DFT results

| Formula | Symmetry | Case | Method | Phonon frequency below which 50% of the heat is carried for a grain size of 100 nm [1/cm] | Phonon frequency below which 90% of the heat is carried for a grain size of 100 nm [1/cm] |
|---|---|---|---|---|---|
| MnO6WZn | #102 | at a temperature of 300 K | r²SCAN+U | 85 | 238 |